Calculated properties

monoclinic ZrO2 [P21/c], Ru on Zr's site, charge +2, spin 1, about C1 symmetry, nucleus: Zr with 7 O at 2.04 to 2.27 Å, 3.45 Å from the atom with the most spin | r2SCAN on HSE06 geometries (remark: hardly checked against measurements for such a metal; the ground state is unsure; the isotropic part lacks core polarization; in a test radical the isotropic part was over 25% off the all-electron value) | axial ⁹¹Zr hyperfine coupling b (A∥ = a + 2b) -1.14 MHz
clean monoclinic HfO₂(001) surface, C atom (bonded to 3 H and Al; C-Al 1.98 Å) of intact adsorbed AlMe3, coverage 0.95 per nm² | PBEsol ΔSCF on r2SCAN+rVV10 geometries (remark: its lab check passed, but had no case like this; the surface is metastable, as it has a lower form; at best metastable, as a reacted form is lower) | core-level C 1s binding energy (from the vacuum level of the adsorbate-free surface, calibrated to one measured line) 288.60 eV
Pca2_1 HfO₂ (100) slab in vacuum (6 cation layers), polar axis c, 1×2 cell, bare, doped with 1 Ta for Hf and 1 N for O per 51 Å² cell, dopants in the outermost cation layer | r2SCAN+rVV10 (remark: not checked against measurements) | mean effective coordination number of Ta 4.1 | mean bond length of Ta 1.912 Å | mean Bader charge of Ta 2.74 e | mean number of cations bound to N 4 | mean bond length of N 2.160 Å | mean Bader charge of N -1.62 e
intergranular diffusion of F along the Σ5 (310)[001] symmetrical tilt boundary in fcc Rh | r2SCAN (remark: this method missed its lab check) | activation energy including any defect formation (along [001]) 1.52 eV | activation energy including any defect formation (along [1-30]) 1.02 eV | activation energy in the easiest direction minus the bulk's -1.44 eV | activation energy in the easiest direction minus the bulk's, plus the segregation energy -2.94 eV
amorphous In-Ga-O with In:Ga = 2:1, O atom (bonded to 4 In; 3.25 Å from the defect) at an O vacancy (charge 0; the missing O was bonded to 3 In; nearest metals In at 1.7 Å, In at 2.0 Å, In at 2.2 Å, In at 3.2 Å and In at 3.3 Å) | HSE06 on r2SCAN geometries (remark: such values missed their lab check; a learned potential made the glass) | quadrupole coupling C_Q of ¹⁷O -2.38 MHz
Pd substituting for one Al atom at a depth of 1.1 Å in Al-terminated Al₃Ta(110) | rev-vdW-DF2 | height of Pd above the clean surface's top atoms -0.97 Å | displacement of Pd from the lattice site 0.08 Å | distance from Pd to the nearest Al 2.61 Å | distance from Pd to the nearest Ta 2.84 Å | Bader charge of Pd -1.61 e | largest displacement of a host atom 0.11 Å
gaseous Ru(O)H2, name: dihydridooxoruthenium | binary-encounter-Bethe (BEB) theory on G0W0 levels//ωB97X-D3(BJ) (remark: not checked against measurements) | peak total electron-impact ionization cross section 8.38 Å² | electron energy at the peak of the ionization cross section 80 eV
gallium antimonide-I, Ir_Ga center | DD-RSH-CAM (remark: a charge may not be stable) | highest stable charge 1 e | lowest stable charge -2 e
the gas-phase protolysis AlH2Cl + H2 → AlH3 + HCl | collision-limit rate theory on PW6B95-D3(BJ)//ωB97X-D3(BJ) (remark: the same calculation in ωB97M-V missed its lab check on rates; no saddle was found, and the real rate may be far lower) | log10 of an upper bound on the rate constant in cm³ molecule⁻¹ s⁻¹ (100 °C, high-pressure limit) -30.2 | log10 of an upper bound on the rate constant in cm³ molecule⁻¹ s⁻¹ (200 °C, high-pressure limit) -25.6 | log10 of an upper bound on the rate constant in cm³ molecule⁻¹ s⁻¹ (300 °C, high-pressure limit) -22.7 | log10 of an upper bound on the rate constant in cm³ molecule⁻¹ s⁻¹ (400 °C, high-pressure limit) -20.6
germanium [No. 227], interstitial O at the Lomer edge dislocation, Burgers vector 1/2⟨110⟩, line along ⟨110⟩, glide plane (001), core structure: 5/7 ring, one defect per 16.1 Å of line | dielectric-dependent r2SCAN hybrid on r2SCAN geometries (remark: the same calculation in r2SCAN missed its lab check in Si; an electronic state is unsure; the crystal between the cell's cores is strongly sheared) | binding energy to the dislocation (positive if they attract, charge 0) 1.28 eV
α-quartz SiO2(0001) with 9.7 geminal silanols per nm², after 6.3 exchanges per nm² of OH for F, one impact of a neutral 50 eV Ar atom, incident along the normal, on a line that passes 0.42 Å from F at the top and 1.70 Å from H 0.1 Å below the top, slab at 0 K, at the moment of the greatest force on the projectile | r2SCAN molecular dynamics (remark: the total energy wasn't well conserved; one trajectory, not a mean) | kinetic energy of the projectile 23.31 eV
aqueous conversion of [Mn(C2H5O7P2)(OH)(H2O)3]⁻ (octahedral, quintet, ligand bound by 2 phosphoryl O, protonated at alcohol O and phosphoryl O) to [Mn(C2H5O7P2)(OH)(H2O)2]⁻ (square pyramidal, quintet, ligand bound by 2 phosphoryl O, protonated at alcohol O and phosphoryl O), balanced by liquid water; ligand, in any protonation state: 1-hydroxyethane-1,1-diphosphonate | ωB97M-V/SMD//B3LYP-D4 with no outer waters (remark: not checked against measurements) | standard Gibbs energy change at 25 °C 11.8 kJ/mol
individual Cu adatom on top of the second pseudomorphic Cu layer on Pt(111) | transition-state theory on PBEsol (remark: not checked against measurements; it's partly embedded in the top layer; the added element's arrangement is assumed; the prefactor is assumed, and may be tenfold off; only a scale, as the barrier is under 3 kT) | rate per path of exchange with a surface atom (250 °C) 3.9e+11 s⁻¹ | rate per path of exchange with a surface atom (400 °C) 6.8e+11 s⁻¹
bare W(110), Cl atom (bonded to 3 W of the surface; one of 2 alike) of reacted WCl6 (split into Cl4W (on W) and 2 × Cl (on W)), coverage 0.88 per nm² | r2SCAN ΔSCF on r2SCAN+rVV10 geometries (remark: its lab check passed, but had no case like this; other products may be lower) | core-level Cl 2p3/2 binding energy (from the Fermi level, calibrated to one measured line) 199.53 eV
hydroxylated bixbyite Y2O3(111), with 3.1 bridging OH per nm², etch step *Y + *OH + HF(g) + H2O(g) → *Y-F + H2O(g) + H2O(g) (HF turning OH into H2O, with H2O as the proton's relay), 1.94 nm² cell | HSE06-D3(BJ)//r2SCAN+rVV10 (remark: not checked against measurements; a lower path may exist) | activation barrier (from the adsorbed state) 0.51 eV | transition-state energy (relative to the separated reactants) -1.02 eV | reverse barrier (from the adsorbed products) 1.44 eV
fluorinated ZnO(101̄0) surface of wurtzite, 11.9 F per nm², surface O atom (bonded to H and 3 Zn; donating an H bond to Br; 1.8 Å below the adsorbate-free surface's top heavy atom) beside reacted HBr (split into Br (on Zn) and H (on O)), coverage 0.75 per nm² | HSE06 ΔSCF on r2SCAN+rVV10 geometries (remark: its lab check passed, but had no case like this; the surface is metastable, as it has a lower form; other products may be lower) | core-level O 1s binding energy (from the vacuum level of the adsorbate-free surface, calibrated to one measured line) 538.91 eV | core-level O 1s binding-energy shift (relative to the substrate's own line) 1.66 eV
(001)-oriented silicon strained +1.5% in plane, with its 2×1 surface capped by hydrogen, neutral Sb atom on Si's site, 2.44 nm² cell | r2SCAN+rVV10 (remark: its k-points omit Γ, so the gap may be too wide) | highest occupied level of the slab (with Sb in the top atomic layer, without that site's H, relative to vacuum) -5.03 eV | lowest unoccupied level of the slab (with Sb in the top atomic layer, without that site's H, relative to vacuum) -3.77 eV
Al(N(CH3)2)2(CH3O) adsorbed on Al-terminated D023-ZrAl3(110) | detailed balance with unit sticking on optB88-vdW//rev-vdW-DF2 (remark: the same calculation in rev-vdW-DF2 missed its lab check on binding energies) | log10 of the desorption rate constant in s⁻¹ (200 °C) -14.6 | log10 of the desorption rate constant in s⁻¹ (300 °C) -8.4 | log10 of the desorption rate constant in s⁻¹ (400 °C) -4.0
amorphous In-Ga-O with In:Ga = 1:1, Ga atom (bonded to 4 O; 2.62 Å from the defect) at interstitial H (charge -1; as a hydroxyl; nearest metals Ga at 2.3 Å, Ga at 2.5 Å, In at 2.6 Å, Ga at 2.6 Å and In at 2.9 Å) | r2SCAN (remark: such values missed their lab check; a learned potential made the glass; metals trap two of the electrons, and in HSE06 such forms are almost never as stable as charge +1; includes a lasting rearrangement of the glass) | quadrupole coupling C_Q of ⁷¹Ga -15.4 MHz | field-gradient asymmetry η 0.85
zinc-blende ZnTe, Pd_Zn center | HSE06 | distance from the Pd atom to its nearest neighbour, Te (charge -2) 2.57 Å | displacement of the Pd atom from the lattice site (charge -2) 0.01 Å
O vacancy with 2 neighboring O replaced by 2 N, near the a-La₂O₃/a-SiO₂ interface, 0.5 Å into the amorphous La2O3 from interface 1 | r2SCAN (remark: one site in one model; shallow levels aren't counted) | stable charge with the Fermi level at the VBM of amorphous La2O3 2 e | stable charge with the Fermi level at the CBM of amorphous La2O3 -2 e
N out-diffusion at Si-terminated ZrSi₂(021), axes c < a < b, the most weakly bound atom of an adsorbed layer of 4.9 N atoms/nm² (3 per cell), with the others left on the surface, from its most stable site 2.58 to 5.16 Å deep to that up to 2.58 Å deep | BEEF-vdW + harmonic transition-state theory on rescaled rev-vdW-DF2 geometries and vibrations (remark: not checked against measurements; a lower route may have been missed) | log10 of the rate constant in s⁻¹ (200 °C) 8.0 | log10 of the rate constant in s⁻¹ (300 °C) 8.9 | log10 of the rate constant in s⁻¹ (400 °C) 9.6
8-formula-unit perovskite SrHfO₃ cell containing 1 W in place of Hf and 1 vacant Sr site, lowest arrangement found, stress-free, space group P1, pseudocubic axes a ≤ b ≤ c | PBEsol on r2SCAN+rVV10 geometries (remark: not checked against measurements) | mean Born effective charge of W along a 8.15 e | mean Born effective charge of W along b 7.97 e | mean Born effective charge of W along c 7.91 e | mean Born effective charge of O along a -2.78 e | mean Born effective charge of O along b -2.77 e | mean Born effective charge of O along c -2.81 e
acid dissociation [Bi(C₄H₄O₆)(H₂O)₅]⁺ ⇌ [Bi(C₄H₃O₆)(H₂O)₃] + 2 H₂O + H⁺ in water, ligand, in any protonation state: L-tartrate | PBE0-D3(BJ)/SMD//B3LYP-D4 with no outer waters and a literature proton hydration energy (remark: the same calculation in ωB97M-V/SMD missed its lab check; the method's mean absolute error on like measurements is 4.1 log units) | pKa at 25 °C -0.4